At the r2SCAN level, intermetallic Ta2V3Co (space group R-3m, rhombohedral) shows an abs(CQ) for V of 2.03 MHz, a highest pure quadrupole resonance frequency of vanadium of 0.418 MHz, an electric field gradient Vzz at Co of -2.20 ×10²¹ V/m², an EFG asymmetry parameter η at the Co site of 0.00, an abs(CQ) for Co of 22.4 MHz and a highest pure quadrupole resonance frequency of cobalt of 4.79 MHz.

According to r2SCAN, the platinum copper antimonide Pt8Cu2Sb (space group C2/m, monoclinic) has an abs(CQ) for Sb of 97.4 MHz and a highest pure quadrupole resonance frequency of antimony of 27.9 MHz.